Calculated properties

Formula	System	Theory	Remark	Result
low quartz (SiO2)	C–S complex (C_{Si}–S_{O}), charge 0, atom: C with 3 O at 1.38 to 1.40 Å and 1 S at 1.86 Å, part of the defect	PBEsol ΔSCF on r2SCAN geometries	such values missed their lab check	C 1s binding energy minus that of carbon substituting for silicon in charge state 0 -1.38 eV
Ru(0001), with a quarter layer of O in hcp hollows (2×2)	C atom (bonded to 2 O and C) of intact adsorbed acetic acid, coverage 0.99 per nm²	PBEsol ΔSCF on r2SCAN+rVV10 geometries	not checked against measurements	C 1s core-level shift (CLS) referenced to C with 2 O and one C as neighbors in the free AcOH molecule, with the surface's pre-adsorption work function added -2.29 eV
bare AlN(10-10)	C atom (bonded to 3 H and Ga, and to Al of the surface) of intact adsorbed GaMe3, coverage 1.08 per nm²	PBEsol ΔSCF on r2SCAN+rVV10 geometries	not checked against measurements; partly dissociated, with a bond stretched by over 18%; at best metastable, as a reacted form is lower	EB(C 1s) − EB(C 1s, C bonded to 3 H and Ga in gas-phase GaMe3) -0.98 eV
bare Mo(110)	C atom (in C6H6N; bonded to H and 2 C, and to Mo of the surface; C-C 1.43 to 1.46 Å, C-surface Mo 2.25 Å; one of 2 alike) of the adsorbed product of the step aniline → NHPh* + H* (aniline dissociates at a bond to H), coverage 0.89 per nm²	r2SCAN ΔSCF on r2SCAN+rVV10 geometries	not checked against measurements; the product may have lower forms	work-function-corrected C 1s binding-energy shift (φ of the adsorbate-free surface added) relative to C bonded to H and 2 C in the free aniline molecule, with bonds of 1.39 and 1.40 Å to heavy atoms -1.29 eV; initial-state part of the C 1s shift (relative to C bonded to H and 2 C in gaseous aniline, 1.39 and 1.40 Å from its heavy neighbours, after adding the adsorbate-free surface's work function) 1.47 eV; final-state (screening) part of the C 1s shift (relative to C bonded to H and 2 C in gaseous aniline, 1.39 and 1.40 Å from its heavy neighbours, after adding the adsorbate-free surface's work function) -2.76 eV
4H-SiC with SiO2 films on its polar faces	C atom (bonded to 4 Si at 1.86 to 1.92 Å; 3.1 Å from the defect's centre; 6.4 Å into the 4H-SiC from the interface at the Si face (0001) of 4H-SiC) at Si on C's site (charge +1; spin moment 1 μB; 6.4 Å into the 4H-SiC from the interface at the Si face (0001) of 4H-SiC) in a stack	HSE06 ΔSCF	atoms' shifts narrowly missed their lab check; one small model of the interface; the mean of any spin-split line; not converged with the cell's size	C 1s binding energy minus its average over interior sites of the 4H-SiC without the defect 0.56 eV
bare Al(111)	C atom (in C2H6Ga; bonded to 3 H and Ga; one of 2 alike) of reacted GaMe3 (split into C2H6Ga (on Al) and CH3 (on Al)), coverage 0.91 per nm²	RPBE ΔSCF on r2SCAN+rVV10 geometries	not checked against measurements; other products may be lower	shift in carbon 1s binding energy from that of carbon bonded to 3 H and Ga in trimethylgallium vapour, on adding the work function of the surface without the adsorbate -2.12 eV
monoclinic ZrO2	C–C complex (C_{O}–C_{O}), charge +2, on the O site with 3 Zr at 2.05 to 2.16 Å, atom: C with 1 C at 1.25 Å and 3 Zr at 2.36 to 2.75 Å, part of the defect	HSE06 ΔSCF on r2SCAN geometries	such values missed their lab check	C 1s core-level binding energy shift relative to interstitial C in charge state +4 -8.18 eV
β-Si3N4	C–H complex (C_{Si}–H_{i}), charge +1, atom: C with 3 N at 1.37 to 1.41 Å, part of the defect	r2SCAN ΔSCF	such values missed their lab check; less sure, as charge may have moved towards the hole	C 1s binding energy minus that of carbon substituting for silicon in charge state 0 0.02 eV; final-state contribution to the C 1s core-level shift relative to C on the Si site in charge state 0 -0.20 eV
hydroxylated monoclinic HfO2(-111), with 2.3 terminal OH and 2.3 bridging OH per nm²	C atom (in C3H5O2; bonded to 3 H and C) of reacted EtCOOH (split into C3H5O2 (on Hf) and H (on O)), coverage 0.76 per nm²	HSE06 ΔSCF on r2SCAN+rVV10 geometries	not checked against measurements; other products may be lower	core-level C 1s binding-energy shift (relative to C bonded to 3 H and C in gaseous EtCOOH) -0.60 eV
hydroxylated α-Al2O3(0001) termination with 15.3 μ-OH/nm²	C atom (in C3H7AlO; bonded to 3 H and C; one of 2 alike) of the adsorbed product of the step O-H* + O-AlMe(OiPr)* → (O)2Al(OiPr)* + CH4 (earlier: AlMe2(OiPr) monomer binds at O-H and loses Me as CH4), coverage 0.73 per nm²	HSE06 ΔSCF on r2SCAN+rVV10 geometries	not checked against measurements; the product may have lower forms	shift in carbon 1s binding energy from that of carbon bonded to 3 H and one C in gaseous dimethylaluminium isopropoxide -1.10 eV
bare TiN(100)	C atom (in C2H6N; bonded to 3 H and N; one of 2 alike) of the adsorbed product of the step Hf(NMe2)4 → Hf(NMe2)3* + NMe2*, coverage 0.86 per nm²	RPBE ΔSCF on r2SCAN+rVV10 geometries	not checked against measurements; the program warned about the relaxation's electronic state; the product may have lower forms; the hole is probably overscreened in this small cell	BE(C 1s) + Φ(adsorbate-free surface) − BE(C 1s, C bonded to 3 H and N in Hf(NMe2)4 gas) -2.18 eV
4H-SiC	C–N complex (C_{Si}–N_{C}), 4H polytype, charge +1, on the Si site with 4 C at 1.88 to 1.89 Å and the C site with 4 Si at 1.88 to 1.90 Å, atom: C with 3 C at 1.53 Å, part of the defect	PBEsol ΔSCF on r2SCAN geometries	such values missed their lab check; less sure, as charge may have moved towards the hole	C 1s binding energy minus its site-averaged value in the defect-free lattice 3.47 eV
(2×1)-reconstructed Si(100) surface with one Si–OH and one Si–H per dimer, all Si–OH on the same side of the row	C atom (in C2H4O2; bonded to 2 O and C, and to Si of the surface) of reacted acetic acid (inserted into a surface Si-Si bond), coverage 0.85 per nm²	PBEsol ΔSCF on r2SCAN+rVV10 geometries	not checked against measurements; other products may be lower	C 1s core-level shift (CLS) from the line of C with bonds to 2 O and to C in gas-phase AcOH -3.43 eV
(2×2) phase of fcc-site O on Ir(111) at 1/4 ML coverage	C atom (in CO; bonded to O, and to Ir of the surface) of reacted COS (split into CO (on Ir) and S (on Ir)), coverage 0.98 per nm²	RPBE ΔSCF on r2SCAN+rVV10 geometries	not checked against measurements; other products may be lower	carbon 1s binding energy plus the work function of the adsorbate-free surface, relative to the 1s binding energy of carbon bonded to oxygen and sulfur in COS vapor -3.64 eV
clean rutile TiO2(110) surface	C atom (in C3H9Si; bonded to 3 H and Si; C-Si 1.86 Å; one of 2 alike) of the adsorbed product of the step SiMe3(NMe2) → SiMe3* + NMe2*, coverage 0.87 per nm²	HSE06 ΔSCF on r2SCAN+rVV10 geometries	not checked against measurements; the product may have lower forms	C 1s core-level shift relative to C bonded to 3 H and one Si in gas-phase SiMe3(NMe2) -0.16 eV
bare W(110)	C atom (in C8H23N4Ti; bonded to 2 H and N, and to 3 W of the surface; one of 2 alike) of reacted Ti(NMe2)4 (split into C8H23N4Ti (on W) and H (on W)), coverage 0.88 per nm²	RPBE ΔSCF on r2SCAN+rVV10 geometries	not checked against measurements; other products may be lower	C 1s core-electron binding energy shift (ΔCEBE) referenced to C attached to 3 H and one N in gaseous Ti(N(CH3)2)4 after addition of the work function of the surface without adsorbates -0.55 eV
clean NiSi(010) slab (Miller indices referred to the Pnma cell with b shortest)	C atom (bonded to 2 H, C and Ga, and to Ni of the surface) of intact adsorbed GaEt3, coverage 0.89 per nm²	PBEsol ΔSCF on r2SCAN+rVV10 geometries	not checked against measurements; the thin slab distorts; the surface is metastable, as it has a lower form; partly dissociated, with a bond stretched by over 18%; at best metastable, as a reacted form is lower	core-level C 1s binding-energy shift (relative to C bonded to 2 H, C and Ga in gaseous GaEt3, after adding the adsorbate-free surface's work function) -1.26 eV
CoSi2(111) (bare, Si-Co-Si termination)	C atom (bonded to H and 2 C, and to Co of the surface) of intact adsorbed hexafluoroacetylacetone (enol), coverage 0.91 per nm²	PBEsol ΔSCF on r2SCAN+rVV10 geometries	not checked against measurements	core-level C 1s binding-energy shift (relative to C bonded to H and 2 C in gaseous Hhfac, after adding the adsorbate-free surface's work function) -2.17 eV
clean Rh(111)	C atom (bonded to 2 H and C, and to Rh of the surface; one of 2 alike) of intact adsorbed C2H4, coverage 1.01 per nm²	RPBE ΔSCF on r2SCAN+rVV10 geometries	not checked against measurements	C 1s core-level shift (CLS) referenced to C with 2 H and one C as neighbors in the free C2H4 molecule, with the surface's pre-adsorption work function added -2.04 eV
clean amorphous InGaZnO4 surface	C atom (bonded to 2 C and 2 Co) of intact adsorbed dicobalt hexacarbonyl tert-butylacetylene, coverage 0.86 per nm²	r2SCAN ΔSCF on r2SCAN+rVV10 geometries	not checked against measurements; one small patch, and a learned potential made the glass	core-level C 1s binding-energy shift (relative to C bonded to 2 C and 2 Co in gaseous CCTBA) -0.07 eV; initial-state part of the C 1s shift (relative to C bonded to 2 C and 2 Co in gaseous CCTBA) 0.78 eV; final-state (screening) part of the C 1s shift (relative to C bonded to 2 C and 2 Co in gaseous CCTBA) -0.85 eV
pristine NiAl(110)	C atom (bonded to 3 H and C; one of 2 alike) of intact adsorbed HNEt2, coverage 1.08 per nm²	RPBE ΔSCF on r2SCAN+rVV10 geometries	not checked against measurements; the hole is probably overscreened in this small cell	core-level C 1s binding-energy shift (relative to C bonded to 3 H and C in gaseous HNEt2, after adding the adsorbate-free surface's work function) -0.63 eV